Compound, Symmetry, System, Theory, Remark, Result, measured
B20 MnSi, P213, -, DFT (r2SCAN), -, D(E) averaged from about 0.2 eV below to about 0.2 eV above E_F 0.393 states/eV per atom; spin polarization P close to the Fermi level -1.62 %; maximum local spin moment 2.177 Bohr magnetons, "ordered moment = 0.4 μB (cubic B20, for Mn, helimagnetic ordered state)"
Zn₂AuCaGe, I4mm, -, vdW-DF-cx, -, D(E) averaged from about 0.2 eV below to about 0.2 eV above E_F 0.352 states/eV per atom, -
ReTa₂Te₃S₃, Cm, -, optPBE-vdW, -, D(E) averaged from about 0.2 eV below to about 0.2 eV above E_F 0.351 states/eV per atom, -
Fe₄VTi₃, P4/mmm, -, WC, -, D(E) averaged from about 0.2 eV below to about 0.2 eV above E_F 0.837 states/eV per atom, -
GaFe₂La, P6₃/mmc, fixed LaFe₂Si cell, DFT (LDA), -, D(E) averaged from about 0.2 eV below to about 0.2 eV above E_F 0.924 states/eV per atom; spin polarization P close to the Fermi level -36.10 %; maximum local spin moment 1.486 Bohr magnetons, -
CrMo₂W₂N₅, P3m1, under uniaxial strain of +1.5% in the [0001] direction, DFT-PBEsol, -, D(E) averaged from about 0.2 eV below to about 0.2 eV above E_F 0.629 states/eV per atom; E_strained − E_unstrained 4.384 meV atom⁻¹; uniaxial stress (tension positive) 10.10 GPa, -
TaAsTe, Immm, -, DFT (r2SCAN), -, D(E) averaged from about 0.2 eV below to about 0.2 eV above E_F 0.457 states/eV per atom, -
TaHf, Pm3̄m, under biaxial strain of -1.5% in the (001) plane, DFT-PBEsol, -, "D(E) averaged from about 0.2 eV below to about 0.2 eV above E_F 1.800 states/eV per atom; ⟨v_F⟩ 4.375 10⁵ m/s; average in-plane normal stress (+ tensile, − compressive) -0.731 GPa", -
GaIrCa₂O₆, C2/m, under biaxial strain of +0.75% in the (010) plane, GAM, -, D(E) averaged from about 0.2 eV below to about 0.2 eV above E_F 0.407 states/eV per atom; spin polarization P close to the Fermi level -89.72 %; maximum local spin moment 1.046 Bohr magnetons, -
Ti3Mo5, P4/mmm, -, mBEEF, -, D(E) averaged from about 0.2 eV below to about 0.2 eV above E_F 1.060 states/eV per atom, -
ZnPd₆Ta, P4/mmm, P = 3 GPa, MS-B86bl, -, D(E) averaged from about 0.2 eV below to about 0.2 eV above E_F 0.428 states/eV per atom, -
Ir₂MoIn, P4/mmm, fixed MgMoIr₂ cell, hybrid DFT (HSE06), -, D(E) averaged from about 0.2 eV below to about 0.2 eV above E_F 0.337 states/eV per atom; ⟨v_F⟩ 8.184 10⁵ m/s, -
Al₂Co₃, P4/mmm, -, DFT (LDA), -, D(E) averaged from about 0.2 eV below to about 0.2 eV above E_F 0.701 states/eV per atom; spin polarization P close to the Fermi level -34.65 %; maximum local spin moment 1.744 Bohr magnetons, -
TiZrHfSe₆, Cm, under uniaxial strain of +1% in the [100] direction, rev-vdW-DF2, -, D(E) averaged from about 0.2 eV below to about 0.2 eV above E_F 0.179 states/eV per atom; E_strained − E_unstrained 0.691 meV atom⁻¹; uniaxial stress (tension positive) 1.010 GPa, -
TaSe₂, Fmm2, -, optB86b-vdW, -, D(E) averaged from about 0.2 eV below to about 0.2 eV above E_F 0.817 states/eV per atom; ⟨v_F⟩ 2.615 10⁵ m/s, -
Tl₂TaTi₃C₂, P3m1, -, DFT (r2SCAN), -, D(E) averaged from about 0.2 eV below to about 0.2 eV above E_F 0.365 states/eV per atom, -
Zn₄Ag₃CuLi, Imm2, under biaxial strain of +0.5% in the (010) plane, DFT-PBEsol, -, "D(E) averaged from about 0.2 eV below to about 0.2 eV above E_F 0.270 states/eV per atom; E_strained − E_unstrained 0.396 meV atom⁻¹; average in-plane normal stress (+ tensile, − compressive) 0.880 GPa", -
Pd3Co3Pt2Ni2, P4mm, -, DFT-PBEsol, -, D(E) averaged from about 0.2 eV below to about 0.2 eV above E_F 1.280 states/eV per atom; spin polarization P close to the Fermi level -64.83 %; maximum local spin moment 1.917 Bohr magnetons, -
ZnCuNiY, R3m, "uniaxial strain ∥ [112̄0]: +2%, transverse dimensions constant", optB88-vdW, -, D(E) averaged from about 0.2 eV below to about 0.2 eV above E_F 0.574 states/eV per atom; ⟨v_F⟩ 5.052 10⁵ m/s, -
CrTi2MoN4, R3m, on the lattice of CrTi2ZrN4, DFT (r2SCAN), doubtful, D(E) averaged from about 0.2 eV below to about 0.2 eV above E_F 0.444 states/eV per atom; spin polarization P close to the Fermi level 4.99 %; maximum local spin moment 2.545 Bohr magnetons, -
PtB, I4/mmm, +3.6% shear strain between [110] and [001], hybrid DFT (HSE06), -, D(E) averaged from about 0.2 eV below to about 0.2 eV above E_F 0.073 states/eV per atom, -
Ga₆MoNb, P4/mmm, -, r2SCAN+rVV10, -, D(E) averaged from about 0.2 eV below to about 0.2 eV above E_F 0.187 states/eV per atom; spin polarization P close to the Fermi level 56.10 %; maximum local spin moment 0.789 Bohr magnetons, -
PtCoSi₂, Pmc2₁, -, DFT (r2SCAN), -, D(E) averaged from about 0.2 eV below to about 0.2 eV above E_F 0.195 states/eV per atom; shear modulus (VRH average) 110.1 GPa; Young's modulus (Voigt–Reuss–Hill average) 279.5 GPa; Voigt-Reuss-Hill Poisson ratio ν_VRH 0.269; polycrystalline P-wave velocity 5.976 km/s; S-wave velocity of the polycrystalline material 3.357 km/s, -
Al₂CuPtTi₂, P6̄m2, under uniaxial strain of -0.8% in the [11̄00] direction, DFT-PBEsol, -, D(E) averaged from about 0.2 eV below to about 0.2 eV above E_F 0.835 states/eV per atom; E_strained − E_unstrained 0.653 meV atom⁻¹; uniaxial stress (tension positive) -1.693 GPa, -